DFT results

At the r²SCAN molecular dynamics level, the recoil ejection of Br from the surface of clean Cu(110) + 8.4 Br/nm² (kick along the outward normal to the Br atom, which has 5 Br-Cu bonds to the surface and lies 0.16 Å below the highest atom, 0.72 nm² cell at 0 K, one trajectory after a recoil of 3.157 eV) (remark: may be off, as the trajectory didn't conserve energy well) shows a force pulling the Br back (at 21.55 fs) of 1.24 eV/Å, a force pulling the Br back (at 39.99 fs) of 1.25 eV/Å, a force pulling the Br back (at 65.42 fs) of 1.04 eV/Å, a force pulling the Br back (at 95.85 fs) of 0.80 eV/Å, a force pulling the Br back (at 125.35 fs) of 0.59 eV/Å and a force pulling the Br back (at 167.2 fs) of 0.36 eV/Å.